Computed values

r2SCAN meta-GGA predicts that the Ac-Rh-Al compound AcRh2Al5 (space group Immm) has a real part of the dielectric constant at a wavelength of 633 nm of -4.1 and a dielectric loss factor ε″ at 633 nm wavelength of 13.

r2SCAN meta-GGA gives the Ti-Nb-Mn compound TiNbMn (space group Imma) a real part of the dielectric constant at a wavelength of 633 nm of -1.3 and a dielectric loss factor ε″ at 633 nm wavelength of 33.

r2SCAN+rVV10 predicts that La3CTe2 (space group C2/c) has a real part of the dielectric constant at a wavelength of 633 nm of 10 and a dielectric loss factor ε″ at 633 nm wavelength of 7.2.

r2SCAN meta-GGA predicts that the Y-Zr-Cu compound Y4ZrCu5 (space group P4/mmm) has a real part of the dielectric constant at a wavelength of 633 nm of -3.3 and a dielectric loss factor ε″ at 633 nm wavelength of 8.1.